{"compound": "SnGeSSe", "space_group": "Pmc21", "method": "rev-vdW-DF2", "distance from Sn to its farthest first-shell neighbor [Å]": 2.854}